Relaxed structures from a DFT study of an ordered monolayer of the phosphonic acid C7H9O3P (R-PO(OH)2 → RPO3H* + ½ H2, R = benzyl) on bare NiAl(110)

They can include metastable forms, forms that only their symmetry keeps from distorting, and reference structures, such as a clean host or a free molecule. Many lattices were held, and may come from another functional. Learned potentials proposed many of the starting structures, and made any amorphous part.

A slab (16 Al, 14 C, 16 H, 16 Ni, 6 O and 2 P atoms), relaxed in rev-vdW-DF2 with the first 16 atoms held:
70
Lattice="5.7149 0 0 0 8.0821 0 0 0 36" pbc="T T F"
Al 1.429 0 1
Al 4.286 0 1
Ni 0 2.021 1
Ni 2.857 2.021 1
Al 1.429 4.041 1
Al 4.286 4.041 1
Ni 0 6.062 1
Ni 2.857 6.062 1
Ni 0 0 3.021
Ni 2.857 0 3.021
Al 1.429 2.021 3.021
Al 4.286 2.021 3.021
Ni 0 4.041 3.021
Ni 2.857 4.041 3.021
Al 1.429 6.062 3.021
Al 4.286 6.062 3.021
Al 1.426 0.004 5.011
Al 4.288 0.003 5.025
Ni 0 2.022 5.038
Al 1.431 4.04 5.034
Al 4.286 4.04 5.007
Ni 2.855 6.063 5.049
Ni 2.859 2.021 5.095
Ni 0.002 6.061 5.106
Ni 0.016 0.025 6.887
Ni 2.842 0.011 6.881
Ni 2.888 4.041 6.891
Ni 5.687 4.026 6.888
Al 4.258 6.087 7.305
Al 1.42 2.038 7.396
Al 4.316 2.023 7.411
Al 1.441 6.048 7.353
O 1.214 5.879 9.22
O 4.398 6.266 9.21
O 1.624 1.952 9.26
O 4.18 2.081 9.345
H 3.404 7.523 9.814
H 5.102 3.619 9.955
P 5.631 5.798 10.031
P 2.887 1.616 10.071
O 2.96 0.085 10.444
O 5.375 4.338 10.594
H 0.443 7.789 11.128
H 2.555 5.738 11.414
H 2.855 3.485 11.477
C 0.03 6.833 11.505
C 2.682 2.415 11.671
H 4.716 7.04 11.844
H 1.603 2.314 11.882
C 2.141 5.752 12.427
H 5.211 3.175 12.463
C 0.86 6.277 12.638
C 3.487 1.93 12.853
C 4.752 2.459 13.149
H 3.871 4.83 13.318
H 1.936 0.585 13.536
C 2.879 5.244 13.495
C 2.915 1.019 13.753
C 0.35 6.302 13.942
H 5.08 6.737 14.121
C 5.401 2.134 14.342
H 0.654 2.589 14.57
C 2.356 5.25 14.789
C 3.563 0.691 14.945
C 1.089 5.791 15.012
C 4.802 1.259 15.251
H 2.94 4.835 15.616
H 3.086 8.076 15.639
H 0.666 5.813 16.02
H 5.304 1.016 16.191

A slab (16 Al, 14 C, 16 H, 16 Ni, 6 O and 2 P atoms), relaxed in rev-vdW-DF2 with the first 16 atoms held:
70
Lattice="5.7149 0 0 0 8.0821 0 0 0 36" pbc="T T F"
Al 1.429 0 1
Al 4.286 0 1
Ni 0 2.021 1
Ni 2.857 2.021 1
Al 1.429 4.041 1
Al 4.286 4.041 1
Ni 0 6.062 1
Ni 2.857 6.062 1
Ni 0 0 3.021
Ni 2.857 0 3.021
Al 1.429 2.021 3.021
Al 4.286 2.021 3.021
Ni 0 4.041 3.021
Ni 2.857 4.041 3.021
Al 1.429 6.062 3.021
Al 4.286 6.062 3.021
Al 1.43 0.001 5.038
Al 4.284 0.002 5.002
Al 1.429 4.041 4.991
Al 4.288 4.042 5.046
Ni 0.001 6.064 5.037
Ni 0.002 2.021 5.11
Ni 2.858 2.021 5.052
Ni 2.855 6.062 5.104
Ni 2.896 0.008 6.893
Ni 5.675 -0.001 6.887
Ni 2.795 4.039 6.884
Ni 0.066 4.052 6.884
Al 4.31 6.029 7.319
Al 1.453 2.005 7.369
Al 4.265 2.052 7.362
Al 1.403 6.109 7.368
O 4.095 5.705 9.173
O 1.296 2.031 9.268
O 4.432 2.045 9.251
O 1.601 6.366 9.297
H 0.609 7.628 9.918
P 0 1.716 10.021
P 2.908 6.056 10.076
O 0.003 0.165 10.442
H 2.12 3.922 10.676
H 4.188 7.677 10.751
O 3.276 7.307 10.961
H 5.508 3.659 11.287
C 2.602 4.731 11.255
H 3.142 1.567 11.409
H 0.132 5.93 11.36
C 5.706 2.612 11.583
H 3.59 4.358 11.564
H 1.027 2.592 11.955
C 3.511 1.624 12.436
C 0.575 5.81 12.352
C 1.824 5.182 12.472
C 4.781 2.154 12.688
H 1.775 0.639 13.26
H 4.66 6.81 13.355
C 2.731 1.122 13.48
C 5.618 6.296 13.474
C 2.366 5.009 13.753
H 3.331 4.506 13.868
C 5.219 2.26 14.018
H 0.482 2.701 14.229
C 0.461 6.131 14.746
C 3.181 1.211 14.799
C 1.686 5.474 14.882
C 4.419 1.802 15.066
H 2.568 0.815 15.612
H 5.65 6.511 15.625
H 2.125 5.327 15.872
H 4.775 1.893 16.096

A slab (20 Al, 14 C, 16 H, 20 Ni, 6 O and 2 P atoms), relaxed in rev-vdW-DF2 with the first 20 atoms held:
78
Lattice="-8.5724 8.0821 0 -2.8575 -4.0411 0 0 0 36" pbc="T T F"
Ni -2.857 -2.02 1
Al -4.286 0 1
Al -1.429 0 1
Ni -8.572 2.021 1
Ni -5.715 2.021 1
Ni -2.858 2.021 1
Al -10.001 4.041 1
Al -7.144 4.041 1
Al -4.286 4.041 1
Ni -8.572 6.062 1
Al -4.286 -2.021 3.021
Al -1.429 -2.021 3.021
Ni -5.715 0 3.021
Ni -2.857 0 3.021
Ni 0 0 3.021
Al -7.144 2.021 3.021
Al -4.286 2.021 3.021
Ni -8.572 4.041 3.021
Ni -5.715 4.041 3.021
Al -7.144 6.062 3.021
Ni -2.876 -2.029 5.031
Al -7.144 0.005 5.034
Al -4.298 -0.011 5.035
Al -1.457 -0.008 5
Ni -8.568 2.026 5.037
Ni -5.691 2.018 5.037
Al -7.115 4.042 5.011
Ni -2.872 2.018 5.118
Al -9.99 4.046 5.067
Ni -8.569 6.067 5.149
Ni -5.724 -0.02 6.932
Ni -2.874 -0.014 6.91
Ni -0.103 0.015 6.875
Ni -8.458 4.056 6.902
Ni -5.699 4.041 6.951
Al -7.116 2.009 7.178
Al -1.481 -2.061 7.336
Al -7.072 6.111 7.324
Al -4.29 -2.021 7.433
Al -4.326 1.999 7.426
O -7.308 6.416 9.135
O -9.824 5.936 9.194
O -4.146 1.909 9.342
O -4.436 -2.094 9.375
H -5.211 0.469 9.839
H -0.577 0.504 9.993
P -8.594 6.422 9.978
P -2.876 2.346 10.119
O -5.751 -0.14 10.417
O -0.287 -0.228 10.607
H -5.682 4.912 10.835
H -8.195 4.361 11.03
C -8.314 5.387 11.423
H -2.685 0.519 11.621
C -8.665 1.474 11.741
C -2.965 1.579 11.757
H -4.031 1.596 12.04
H -6.547 1.683 12.048
H -9.227 5.403 12.039
C -7.096 5.838 12.193
H -3.196 -2.938 12.431
C -7.539 1.938 12.425
C -4.981 -1.78 12.809
C -3.642 -2.134 13.021
C -7.23 6.624 13.345
H -6.589 -0.481 13.439
C -5.543 -0.762 13.591
C -7.683 2.713 13.58
H -8.23 6.893 13.699
C -2.883 -1.474 13.992
C -8.962 3.032 14.04
H -6.8 3.082 14.109
H -1.844 -1.771 14.157
C -4.781 -0.096 14.552
C -3.444 -0.448 14.755
H -9.086 3.639 14.94
H -5.236 0.699 15.149
H -2.844 0.076 15.502

A slab (20 Al, 14 C, 16 H, 20 Ni, 6 O and 2 P atoms), relaxed in rev-vdW-DF2 with the first 20 atoms held:
78
Lattice="-8.5724 8.0821 0 -2.8575 -4.0411 0 0 0 36" pbc="T T F"
Ni -2.857 -2.02 1
Al -4.286 0 1
Al -1.429 0 1
Ni -8.572 2.021 1
Ni -5.715 2.021 1
Ni -2.858 2.021 1
Al -10.001 4.041 1
Al -7.144 4.041 1
Al -4.286 4.041 1
Ni -8.572 6.062 1
Al -4.286 -2.021 3.021
Al -1.429 -2.021 3.021
Ni -5.715 0 3.021
Ni -2.857 0 3.021
Ni 0 0 3.021
Al -7.144 2.021 3.021
Al -4.286 2.021 3.021
Ni -8.572 4.041 3.021
Ni -5.715 4.041 3.021
Al -7.144 6.062 3.021
Ni -2.875 -2.013 5.024
Al -4.299 0.008 5.048
Al -1.421 0.001 5.016
Ni -5.718 2.021 5.033
Al -9.997 4.047 5.014
Al -4.289 4.042 5.028
Ni -8.543 6.061 5.026
Ni -2.875 2.026 5.122
Al -7.142 4.032 5.058
Ni -8.568 2.011 5.151
Ni -5.752 0.027 6.936
Ni -2.834 0.028 6.895
Ni -11.416 4.044 6.909
Ni -8.608 4.019 6.919
Ni -5.681 4.006 6.939
Al -9.995 6.066 7.123
Al -4.233 -1.983 7.306
Al -7.212 6.038 7.378
Al -7.141 2.021 7.474
Al -4.298 2.016 7.527
O -4.255 -1.992 9.23
O -7.147 6.004 9.25
O -3.939 1.872 9.411
O -7.458 2.132 9.423
H -3.241 -0.729 9.672
O -2.455 -0.159 9.935
H -6.478 3.447 9.862
P -2.596 1.416 9.991
P -8.763 1.578 10.066
O -5.764 4.055 10.219
H -9.978 4.289 10.454
H -5.936 0.13 10.634
H -1.626 -1.508 11.374
C -9.621 4.502 11.468
C -5.609 0.189 11.676
C -2.316 1.702 11.749
C -8.958 2.055 11.789
H -5.901 2.326 11.773
H -1.326 1.227 11.908
C -9.762 5.791 11.994
H -7.044 5.582 12.059
C -9.03 3.49 12.237
H -3.044 1.057 12.271
C -5.617 1.43 12.326
H -8.161 1.518 12.33
C -5.18 -0.957 12.354
C -9.332 6.082 13.29
C -8.576 3.8 13.53
H -0.872 -0.989 13.692
C -4.752 -0.834 13.687
C -5.22 1.537 13.659
H -8.107 3.015 14.131
C -8.731 5.082 14.059
H -4.399 -1.724 14.218
H -5.22 2.512 14.154
C -4.779 0.397 14.34
H -8.374 5.301 15.068
H -4.445 0.47 15.378

A slab (20 Al, 14 C, 16 H, 20 Ni, 6 O and 2 P atoms), relaxed in rev-vdW-DF2 with the first 20 atoms held:
78
Lattice="2.8575 8.0821 0 -5.7149 4.0411 0 0 0 36" pbc="T T F"
Ni -2.857 2.021 1
Ni 0 2.021 1
Al -4.286 4.041 1
Al -1.429 4.041 1
Al 1.429 4.041 1
Ni -2.857 6.062 1
Ni 0 6.062 1
Al -1.429 8.082 1
Al 1.429 8.082 1
Ni -2.858 10.103 1
Ni 0 0 3.021
Al -1.429 2.021 3.021
Ni -2.857 4.041 3.021
Ni 0 4.041 3.021
Al -4.286 6.062 3.021
Al -1.429 6.062 3.021
Al 1.429 6.062 3.021
Ni -2.857 8.082 3.021
Ni 0 8.082 3.021
Al -1.429 10.103 3.021
Ni -0.031 2.04 5.03
Al -4.328 4.047 4.991
Ni -2.831 6.042 5.031
Al -4.254 8.075 4.984
Al -1.414 8.084 5.032
Al 1.421 8.087 5.033
Ni -2.866 2.028 5.094
Al -1.425 4.042 5.074
Ni 0.019 6.06 5.103
Ni -2.861 10.102 5.141
Ni -0.031 0.042 6.933
Ni -2.997 4.007 6.861
Ni 0.144 4.077 6.867
Ni -2.84 8.059 6.917
Ni 0.013 8.101 6.952
Al -4.29 6.065 7.123
Al -1.445 6.056 7.313
Al -1.401 2.059 7.428
Al 1.424 6.118 7.444
Al -1.432 10.079 7.398
O -1.599 5.364 9.03
O -1.292 2.779 9.172
H -2.884 7.551 9.196
O 1.59 6.045 9.326
O -1.581 10.079 9.33
P -1.675 4.089 9.891
H -3.679 3.239 10.021
P -2.868 9.551 10.032
O -2.871 7.969 10.113
O -3.126 3.939 10.504
H 0.338 4.754 10.786
H -4.746 6.239 11.012
C -0.592 4.438 11.283
H -0.112 9.732 11.714
H -1.022 5.344 11.751
C -2.852 10.037 11.769
H -2.521 11.09 11.795
C 0.545 2.3 12.014
H 1.815 5.98 12.109
C -0.322 3.365 12.305
C -0.6 9.083 12.446
C -1.99 9.132 12.62
H -4.087 4.646 12.78
C -4.799 5.441 13.015
H 1.256 8.19 13.058
C 0.174 8.199 13.197
C -0.843 3.48 13.601
C -2.587 8.284 13.561
H -3.672 8.302 13.697
H -1.519 4.309 13.833
C -0.427 7.353 14.131
C 0.409 1.536 14.311
C -1.811 7.401 14.314
C -0.482 2.572 14.599
H 0.183 6.662 14.72
H -2.296 6.747 15.043
H -5.009 4.873 15.093
H -0.895 2.678 15.605

A slab (20 Al, 14 C, 16 H, 20 Ni, 6 O and 2 P atoms), relaxed in rev-vdW-DF2 with the first 20 atoms held:
78
Lattice="-8.5724 8.0821 0 -2.8575 -4.0411 0 0 0 36" pbc="T T F"
Ni -2.857 -2.02 1
Al -4.286 0 1
Al -1.429 0 1
Ni -8.572 2.021 1
Ni -5.715 2.021 1
Ni -2.858 2.021 1
Al -10.001 4.041 1
Al -7.144 4.041 1
Al -4.286 4.041 1
Ni -8.572 6.062 1
Al -4.286 -2.021 3.021
Al -1.429 -2.021 3.021
Ni -5.715 0 3.021
Ni -2.857 0 3.021
Ni 0 0 3.021
Al -7.144 2.021 3.021
Al -4.286 2.021 3.021
Ni -8.572 4.041 3.021
Ni -5.715 4.041 3.021
Al -7.144 6.062 3.021
Ni -2.871 -2.017 5.03
Al -7.145 0.003 5.018
Al -4.287 0.003 5.046
Al -1.423 0.001 5.029
Ni -5.716 2.023 5.045
Al -10.001 4.049 5.021
Al -7.149 4.041 5.042
Ni -8.55 6.068 5.025
Ni -8.572 2.023 5.134
Ni -2.866 2.019 5.128
Ni -5.742 0.015 6.912
Ni -2.837 0.003 6.922
Ni -11.415 4.042 6.929
Ni -8.594 4.038 6.919
Ni -5.702 4.043 6.91
Al -9.989 6.058 7.138
Al -4.247 -2.008 7.347
Al -7.131 2.036 7.421
Al -4.323 2.038 7.409
Al -7.195 6.052 7.423
O -4.414 -1.998 9.327
O -4.114 1.905 9.296
O -7.313 2.117 9.344
O -7.005 6.032 9.294
H -3.451 -0.77 9.71
O -2.647 -0.159 9.746
P -2.823 1.401 9.947
H -6.19 3.479 9.867
P -8.594 1.638 10.08
H -9.299 4.426 10.097
O -5.667 4.131 10.411
H -0.937 -1.296 10.762
C -9.134 4.702 11.144
C -9.264 6.043 11.522
C -2.894 1.505 11.756
C -8.59 2.271 11.767
H -3.953 1.262 11.961
H -2.317 0.619 12.062
C -8.771 3.735 12.085
H -7.618 1.93 12.163
H -6.503 5.716 12.288
H -4.291 3.781 12.355
C -5.32 -1.37 12.603
C -9.064 6.425 12.848
C -6.188 -0.303 12.875
H -3.403 -2.256 13.078
H -0.573 -0.606 13.139
C -4.096 -1.435 13.286
C -8.572 4.131 13.419
C -5.843 0.662 13.825
C -8.723 5.463 13.804
H -6.532 1.483 14.044
C -3.759 -0.476 14.244
H -8.297 3.379 14.166
C -4.636 0.573 14.523
H -2.806 -0.553 14.774
H -8.558 5.751 14.845
H -4.376 1.324 15.273
